Computed values

| formula | system | functional | remark | result |
|---|---|---|---|---|
| clean Si(111)-2×2 with adatoms | reaction H2O(g) → OH* + H* (dissociative adsorption; OH goes to the Si adatom and H to the Si rest atom) at an adatom and the nearest rest atom (bare Si and bare Si), 1.54 nm² cell | transition-state theory on RPBE//r²SCAN+rVV10 | r2SCAN+rVV10 missed its lab check on barriers | log10 of the number of barrier crossings per second per free site from the gas at 1 Torr and 400 °C 0.7; log10 of the number of barrier crossings per second per free site from the gas at 1 Torr and 600 °C 1.1; log10 of the number of barrier crossings per second per free site from the gas at 1 Torr and 800 °C 1.4; log10 of the number of barrier crossings per second per free site from the gas at 1 Torr and 1000 °C 1.6 |
| α-cristobalite SiO2(101) surface with 4.9 single silanols/nm² | etch step (*O)3SiF + H2S(g) → (*O)2SiF(SH) + *OH (H2S breaking the Si-O back bond), 1.63 nm² cell | transition-state theory on HSE06-D3(BJ)//r²SCAN+rVV10 with a ωB97M-V cluster correction | r2SCAN+rVV10 missed its lab check on barriers | decadic logarithm of the barrier-crossing frequency per vacant site in s⁻¹ from the gas at 1 Torr and 25 °C -25.3; decadic logarithm of the barrier-crossing frequency per vacant site in s⁻¹ from the gas at 1 Torr and 250 °C -13.7; decadic logarithm of the barrier-crossing frequency per vacant site in s⁻¹ from the gas at 1 Torr and 600 °C -7.3; log₁₀ of the surface reaction rate constant k (s⁻¹) from the adsorbed state at 25 °C -22.8; log₁₀ of the surface reaction rate constant k (s⁻¹) from the adsorbed state at 250 °C -8.1; log₁₀ of the surface reaction rate constant k (s⁻¹) from the adsorbed state at 600 °C -0.3 |